{"compound": "orthorhombic PbSnSSe", "space_group": "No. 38", "system": "[100] axis strained by +1.6%, remaining dimensions unchanged", "method": "r2SCAN+rVV10", "remark": "doubtful", "average electron effective mass [mₑ]": 0.23}
{"compound": "tetragonal LuYAl₂O₆", "space_group": "No. 123", "method": "GGA-PBEsol", "a [Å]": 3.674, "unit cell dimension c [Å]": 7.348, "mass density [g/cm3]": 6.928, "nearest-neighbor distance averaged over all atoms [Å]": 1.987, "minimum first-shell distance around O [Å]": 1.831, "maximum first-shell bond length around oxygen [Å]": 1.843}
{"compound": "SbAl2PAs2", "space_group": "I-4m2", "system": "at 2 GPa", "method": "GGA-PBEsol", "density of states within about 0.2 eV of the Fermi energy [states/eV per atom]": 0.360}
{"compound": "cubic ordered Ba₀.₅Sr₀.₅ZrO₃", "space_group": "No. 225", "system": "-2.4% equibiaxial strain in (001)", "method": "GGA-PBEsol", "average electron effective mass [mₑ]": 0.46}